* La2AlGaO6 in R-3: HSE06 hybrid DFT energy of formation -3.12 eV per atom
* Ti2N2O in Cmc2_1: DFT (PBEsol) (remark: doubtful) hole mass (harmonic mean over directions) 1.929 m_e
* HfPtNiGa in P-6m2: DFT-LDA volume 15.1 Å³ per atom
* Au3NbSe2STe in Cm: HSE06 hybrid DFT density 7.331 g/cm³, mean distance to the nearest neighbour 2.474 Å, lattice constant a 8.600 Å, lattice constant b 8.659 Å, lattice constant c 6.105 Å, β of the conventional cell 93.63 °